{"formula": "gaseous Si(NCO)4⁻", "case": "doublet, anion of: tetrakis(isocyanato)silane", "xc": "ωB97X-D3(BJ)", "vibrational zero-point energy [eV]": 1.484}
{"formula": "InGaZnO4 in a low-density amorphous state at 5.53 g/cm³", "case": "O atom (bonded to 1 Ga and 3 Zn; 2.75 Å from the defect) at interstitial H (charge +1; as a hydroxyl; nearest metals Zn at 2.4 Å, Zn at 2.4 Å, Zn at 2.4 Å, Ga at 2.4 Å and In at 2.7 Å)", "xc": "LAK on r2SCAN geometries", "remark": "such values missed their lab check; a learned potential made the glass", "¹⁷O NMR quadrupolar coupling parameter C_Q [MHz]": 1.95}
{"formula": "diamond cubic Si", "sg": "Fd-3m", "case": "point defect As_i, charge state +1", "xc": "r2SCAN", "remark": "such values missed their lab check; one k-point can split like atoms by about 0.3 eV; the frozen core may make Si's shifts 10 to 20% too large", "Si 2p core-electron binding energy shift ΔCEBE referenced to defect-free bulk (initial-state model, mean of 2 atoms at a distance of 3.6 Å from the defect centre) [eV]": 0.30, "Si 2p core-electron binding energy shift ΔCEBE referenced to defect-free bulk (initial-state model, mean of 2 atoms at a distance of 3.8 Å from the defect centre) [eV]": 0.25, "initial-state Si 2p core-level binding-energy shift relative to the perfect crystal (single atom 4.0 Å from the defect center, lower value of the 2 inequivalent sites at that distance) [eV]": 0.27, "initial-state Si 2p core-level shift (CLS, binding-energy scale) from pristine bulk for one atom in the shell 4.0 Å from the defect center, higher in value of the shell's 2 site classes [eV]": 0.50, "Si 2p core-electron binding energy shift ΔCEBE referenced to defect-free bulk (initial-state model, mean of 2 atoms at a distance of 4.1 Å from the defect centre) [eV]": 0.42, "Si 2p XPS binding energy shift from the pristine host (initial-state approximation, one atom 4.8 Å away from the defect center) [eV]": 0.43}
{"formula": "bare monoclinic HfO2(-111)", "case": "ordered monolayer of the thiol C11H24OS (R-SH → RS* + H*, R = 11-hydroxyundecyl, H* on a surface anion), 2.29 molecules per nm², 1 per cell", "xc": "BEEF-vdW on rev-vdW-DF2 geometries", "remark": "this kind of calculation missed its lab check; such changes were mostly too negative", "WF shift vs. uncoated substrate (flat-band vacuum-level step) [eV]": -1.31}